Calculated properties

Within PBEsol ΔSCF on HSE06 geometries, a Zr atom (bonded to 6 O at 1.96 to 2.52 Å; 1.8 Å from the defect's centre; 2.3 Å into the amorphous Hf0.5Zr0.5O2 from the interface) at an O vacancy (charge +2; 2.7 Å into the amorphous Hf0.5Zr0.5O2 from the interface) in a stack of bilayer of a-Hf₀.₅Zr₀.₅O₂ on top of a-SiO₂ (remark: atoms' shifts narrowly missed their lab check; one small model of the interface; includes a wider rearrangement of the stack; atoms move off their sites) is found to have a core-level Zr 3d binding-energy shift (relative to the same atom without the defect) of 0.29 eV, an initial-state part of the Zr 3d shift (relative to the same atom without the defect) of 0.23 eV and a final-state (screening) part of the Zr 3d shift (relative to the same atom without the defect) of 0.06 eV.